Calculated properties

Calculations on TaSi [Pnma] with LAK yield a N(E) within ~0.2 eV of E_F of 0.450 states/eV per atom. Calculations on Se [P3121] (at 4.5 GPa) with PET-OMAD-S (machine-learned potential) yield an enthalpy relative to the C2/m phase of -47.60 meV per atom.